Task: estimate the DFT-r2SCAN result for La2H2Te2SeS in Pm (remark: doubtful: the cell and its end members may not have kept one structure).
Answer: mixing enthalpy with respect to Pm LaHTeSe and Pm LaHTeS 17.89 meV per atom